DFT results

Crystal; Symmetry; Case; Functional; Result
tetragonal intermetallic Fe4Ni15Sn; #123; -; DFT-r2SCAN; average volume per atom 11 Å^3/atom
triclinic gold rhenium chloride Au2ReCl8; #2; -; r2SCAN+rVV10; E_f -0.6 eV atom⁻¹
orthorhombic In3AsSe3; #31; -; DFT-HSE06; "calculated minimum direct band gap 1.01 eV; calculated band gap with SOC 1.01 eV"
orthorhombic gold aluminum telluride AuAlTe2; #72; -; r2SCAN+rVV10; "average volume of gold atoms by Bader partitioning 28.7 Å3; average volume of aluminum atoms by Bader partitioning 8.3 Å3; average volume of tellurium atoms by Bader partitioning 40.0 Å3"
tetragonal ordered SrPt2Sn0.5Ge1.5; #115; -; DFT-r2SCAN; "occupation n_4s per Ge atom 1.6; Ge 4s-band center vs. EF (occupied states) -9.00 eV; occupation n_4p per Ge atom 3.0; Ge 4p-band center vs. EF (occupied states) -3.70 eV"
monoclinic C6H11Cl13N2Zn6; #5; -; r2SCAN+rVV10 shifted to the HSE06 gap; "principal refractive index at 589 nm (axis close to the bc-plane normal) 1.71; index of refraction at 589 nm for light polarized 6° from the c-axis 1.75; n (E ∥ b, λ = 589 nm) 1.75"
orthorhombic intermetallic Fe5Rh3; #65; -; DFT-r2SCAN; "volume-normalized absorption cross section of a small nanosphere in water (400–700 nm) 11 μm²/μm³; volume-normalized absorption cross section of a small nanosphere in water (700–1350 nm) 4.9 μm²/μm³"
Cd2MnPuO6; R-3; -; r2SCAN+U; "first-neighbor distance r(Mn–O) 1.92 Å; first-neighbor distance r(Cd–O) 2.19 Å; first-neighbor distance r(Pu–O) 2.22 Å"
Zr3NbSb; C2/m; 121Sb Mössbauer spectrum; DFT-r2SCAN; "chemical isomer shift of antimony with respect to InSb 2.01 mm/s; eQV_zz(Sb) -3.70 mm/s; electric field gradient Vzz at Sb 8.44 ×10²¹ V/m²; antimony electric field gradient (EFG) asymmetry parameter 0.05"
tetragonal ordered Rb1.5K0.5Te; #115; -; r2SCAN+rVV10; "me* (DOS) 0.31 mₑ; effective density of states at the conduction band edge at 300 K 4.4e+18 per cm³; energy separation to the next conduction band 0.73 eV; hole eff. mass 11 mₑ; mh* (DOS) 8.2 mₑ; hole effective density of states (Nv) at 300 K 5.9e+20 per cm³"
Ca4BiSbO; I4mm; -; r2SCAN+rVV10; E_f -1.8 eV atom⁻¹
orthorhombic intermetallic MoRh2Cu; #59; -; DFT-r2SCAN; "average partial charge on molybdenum by Bader partitioning 0.97 e; average partial charge on rhodium by Bader partitioning -0.49 e; average partial charge on copper by Bader partitioning 0.00 e"
cubic lanthanum copper oxide LaCu3O4; #223; -; r2SCAN+U; "La 5d projected DOS at the Fermi level (states/eV per La atom) 0.010; La 4f projected DOS at the Fermi level (states/eV per La atom) 0.012; Cu 3d projected DOS at the Fermi level (states/eV per Cu atom) 0.37; O 2p projected DOS at the Fermi level (states/eV per O atom) 0.13"
tetragonal ordered NpOBr0.5Cl0.5; #99; -; r2SCAN+U; E_f -3.1 eV atom⁻¹
tetragonal intermetallic TiMnCu4Al2; #123; -; DFT-r2SCAN; "d ln μ/d ln V of the magnetic moment μ 0.35; inverse volume compressibility 138 GPa"
monoclinic intermetallic Hf2Pd4Au3; #12; -; DFT-r2SCAN; Fermi-level DOS including spin-orbit effects 0.39 per eV per atom